Computed values

Within r²SCAN+rVV10, the reaction Ru(dmbd)(CO)3 → C9H9O3Ru* + H* (by C-H scission; Ru(dmbd)(CO)3 = tricarbonyl(2,3-dimethylbutadiene)ruthenium) at a full inhibitor layer of ethanol (bound by EtOH → C2H5O* + ½ H2; 5.7 per nm²) on bare Ru(0001) (1.57 nm² cell) (remark: an unconfirmed saddle; the inhibitors move aside, over an unknown barrier) is found to have an atoms-in-molecules (AIM) charge of the reacting C atom at the transition state of -0.17 e and an atoms-in-molecules (AIM) charge of the reacting H atom at the transition state of -0.06 e.